Computed values

TiHf3 (P6_3/mmc, No. 194), start: r²SCAN | G0W0 from r2SCAN | inelastic lifetime τ of 2 eV electrons in the G0W0 approximation: 2.9 fs | electron IMFP at 2 eV (G0W0): 0.7 nm | quasihole lifetime at 2 eV from one-shot GW: 3.4 fs | hole IMFP at 2 eV (G0W0): 1.0 nm | electron IMFP at 5 eV (G0W0): 0.2 nm
AlZn4Cu5 (P4/m, No. 83) | G0W0 from r2SCAN | inelastic lifetime τ of 2 eV electrons in the G0W0 approximation: 27.6 fs | electron IMFP at 2 eV (G0W0): 26.5 nm | electron IMFP at 5 eV (G0W0): 4.9 nm | quasihole lifetime at 2 eV from one-shot GW: 16.7 fs | hole IMFP at 2 eV (G0W0): 11.7 nm
ReV5N3 (Cm, No. 8), start: r²SCAN | G0W0 from r2SCAN | inelastic lifetime τ of 2 eV electrons in the G0W0 approximation: 3.1 fs | electron IMFP at 2 eV (G0W0): 0.6 nm | quasihole lifetime at 2 eV from one-shot GW: 5.8 fs | hole IMFP at 2 eV (G0W0): 0.9 nm | electron IMFP at 5 eV (G0W0): 0.3 nm
In4Se (I4/m, No. 87) | G0W0 from r2SCAN | inelastic lifetime τ of 2 eV electrons in the G0W0 approximation: 9.2 fs | electron IMFP at 2 eV (G0W0): 8.5 nm | electron IMFP at 5 eV (G0W0): 1.8 nm | quasihole lifetime at 2 eV from one-shot GW: 13.4 fs | hole IMFP at 2 eV (G0W0): 8.7 nm
Cu2In3Ge (P-4m2) | G0W0 from r2SCAN | inelastic lifetime τ of 2 eV electrons in the G0W0 approximation: 13.0 fs | electron IMFP at 2 eV (G0W0): 14.4 nm | electron IMFP at 5 eV (G0W0): 3.1 nm | quasihole lifetime at 2 eV from one-shot GW: 11.5 fs | hole IMFP at 2 eV (G0W0): 9.6 nm
YSb (Cmcm, No. 63), start: r²SCAN | G0W0 from r2SCAN | inelastic lifetime τ of 2 eV electrons in the G0W0 approximation: 10.1 fs | electron IMFP at 2 eV (G0W0): 4.2 nm | quasihole lifetime at 2 eV from one-shot GW: 9.2 fs | hole IMFP at 2 eV (G0W0): 3.8 nm | electron IMFP at 5 eV (G0W0): 1.0 nm
Po2Te (P4/mmm, No. 123) | G0W0 from r2SCAN | inelastic lifetime τ of 2 eV electrons in the G0W0 approximation: 3.6 fs | electron IMFP at 2 eV (G0W0): 4.4 nm | electron IMFP at 5 eV (G0W0): 5.3 nm | quasihole lifetime at 2 eV from one-shot GW: 5.8 fs | hole IMFP at 2 eV (G0W0): 8.2 nm
ZnGaAl2 (R-3m) | G0W0 from r2SCAN | inelastic lifetime τ of 2 eV electrons in the G0W0 approximation: 14.6 fs | electron IMFP at 2 eV (G0W0): 19.1 nm | electron IMFP at 5 eV (G0W0): 4.0 nm | quasihole lifetime at 2 eV from one-shot GW: 13.4 fs | hole IMFP at 2 eV (G0W0): 14.9 nm
epsilon-TaN (P-62m, No. 189) | G0W0 from r2SCAN | inelastic lifetime τ of 2 eV electrons in the G0W0 approximation: 16.3 fs | electron IMFP at 2 eV (G0W0): 5.9 nm | electron IMFP at 5 eV (G0W0): 1.2 nm | quasihole lifetime at 2 eV from one-shot GW: 19.3 fs | hole IMFP at 2 eV (G0W0): 5.9 nm
Ga2BePt2 (P-3m1, No. 164), start: r²SCAN | G0W0 from r2SCAN | inelastic lifetime τ of 2 eV electrons in the G0W0 approximation: 16.8 fs | electron IMFP at 2 eV (G0W0): 12.6 nm | quasihole lifetime at 2 eV from one-shot GW: 12.3 fs | hole IMFP at 2 eV (G0W0): 5.5 nm | electron IMFP at 5 eV (G0W0): 2.9 nm
NbW3 (Immm) | G0W0 from r2SCAN | inelastic lifetime τ of 2 eV electrons in the G0W0 approximation: 18.6 fs | electron IMFP at 2 eV (G0W0): 13.4 nm | electron IMFP at 5 eV (G0W0): 1.7 nm | quasihole lifetime at 2 eV from one-shot GW: 11.9 fs | hole IMFP at 2 eV (G0W0): 5.2 nm
MoON (P-6m2, No. 187) | G0W0 from r2SCAN | inelastic lifetime τ of 2 eV electrons in the G0W0 approximation: 4.6 fs | electron IMFP at 2 eV (G0W0): 2.4 nm | electron IMFP at 5 eV (G0W0): 1.0 nm | quasihole lifetime at 2 eV from one-shot GW: 12.2 fs | hole IMFP at 2 eV (G0W0): 5.4 nm
SnIn3Cu2 (Pn-3m, No. 224) | G0W0 from r2SCAN | inelastic lifetime τ of 2 eV electrons in the G0W0 approximation: 15.8 fs | electron IMFP at 2 eV (G0W0): 17.7 nm | electron IMFP at 5 eV (G0W0): 3.8 nm | quasihole lifetime at 2 eV from one-shot GW: 12.3 fs | hole IMFP at 2 eV (G0W0): 10.5 nm
Cu2Si2As3P (Cmm2, No. 35) | G0W0 from r2SCAN | inelastic lifetime τ of 2 eV electrons in the G0W0 approximation: 20.3 fs | electron IMFP at 2 eV (G0W0): 12.1 nm | electron IMFP at 5 eV (G0W0): 1.7 nm | quasihole lifetime at 2 eV from one-shot GW: 4.0 fs | hole IMFP at 2 eV (G0W0): 1.4 nm
InZn2Hf (P4/mmm, No. 123) | G0W0 from r2SCAN | inelastic lifetime τ of 2 eV electrons in the G0W0 approximation: 10.3 fs | electron IMFP at 2 eV (G0W0): 6.2 nm | electron IMFP at 5 eV (G0W0): 1.4 nm | quasihole lifetime at 2 eV from one-shot GW: 5.6 fs | hole IMFP at 2 eV (G0W0): 4.8 nm
GaGe2 (I4_1/amd, No. 141) | G0W0 from r2SCAN | inelastic lifetime τ of 2 eV electrons in the G0W0 approximation: 10.4 fs | electron IMFP at 2 eV (G0W0): 6.4 nm | electron IMFP at 5 eV (G0W0): 2.2 nm | quasihole lifetime at 2 eV from one-shot GW: 2.9 fs | hole IMFP at 2 eV (G0W0): 1.8 nm
Zn5LiN4 (P-42m, No. 111) | G0W0 from r2SCAN | inelastic lifetime τ of 2 eV electrons in the G0W0 approximation: 3.2 fs | electron IMFP at 2 eV (G0W0): 2.3 nm | electron IMFP at 5 eV (G0W0): 1.2 nm | quasihole lifetime at 2 eV from one-shot GW: 1.0 fs | hole IMFP at 2 eV (G0W0): 0.3 nm
HfSiTe (P4/nmm, No. 129) | G0W0 from r2SCAN | inelastic lifetime τ of 2 eV electrons in the G0W0 approximation: 9.0 fs | electron IMFP at 2 eV (G0W0): 3.9 nm | electron IMFP at 5 eV (G0W0): 1.2 nm | quasihole lifetime at 2 eV from one-shot GW: 10.5 fs | hole IMFP at 2 eV (G0W0): 4.8 nm
Mg2SbN (Cmcm, No. 63) | G0W0 from r2SCAN | inelastic lifetime τ of 2 eV electrons in the G0W0 approximation: 6.6 fs | electron IMFP at 2 eV (G0W0): 5.0 nm | electron IMFP at 5 eV (G0W0): 1.4 nm | quasihole lifetime at 2 eV from one-shot GW: 7.9 fs | hole IMFP at 2 eV (G0W0): 3.1 nm
Cu3Sn (P63/mmc) | G0W0 from r2SCAN | inelastic lifetime τ of 2 eV electrons in the G0W0 approximation: 16.0 fs | electron IMFP at 2 eV (G0W0): 15.0 nm | electron IMFP at 5 eV (G0W0): 4.0 nm | quasihole lifetime at 2 eV from one-shot GW: 21.4 fs | hole IMFP at 2 eV (G0W0): 6.0 nm
Hf5CN4 (I4/m), start: r²SCAN | G0W0 from r2SCAN | inelastic lifetime τ of 2 eV electrons in the G0W0 approximation: 8.8 fs | electron IMFP at 2 eV (G0W0): 7.7 nm | quasihole lifetime at 2 eV from one-shot GW: 7.4 fs | hole IMFP at 2 eV (G0W0): 6.8 nm | electron IMFP at 5 eV (G0W0): 1.1 nm
PdIn (P6/mmm) | G0W0 from r2SCAN | inelastic lifetime τ of 2 eV electrons in the G0W0 approximation: 9.3 fs | electron IMFP at 2 eV (G0W0): 7.9 nm | electron IMFP at 5 eV (G0W0): 2.4 nm | quasihole lifetime at 2 eV from one-shot GW: 11.7 fs | hole IMFP at 2 eV (G0W0): 3.0 nm
W3Ti (Immm, No. 71) | G0W0 from r2SCAN | inelastic lifetime τ of 2 eV electrons in the G0W0 approximation: 11.9 fs | electron IMFP at 2 eV (G0W0): 7.5 nm | electron IMFP at 5 eV (G0W0): 1.1 nm | quasihole lifetime at 2 eV from one-shot GW: 5.8 fs | hole IMFP at 2 eV (G0W0): 1.8 nm
orthorhombic PtGe, start: r²SCAN | G0W0 from r2SCAN | inelastic lifetime τ of 2 eV electrons in the G0W0 approximation: 9.3 fs | electron IMFP at 2 eV (G0W0): 7.1 nm | quasihole lifetime at 2 eV from one-shot GW: 13.0 fs | hole IMFP at 2 eV (G0W0): 5.6 nm | electron IMFP at 5 eV (G0W0): 2.3 nm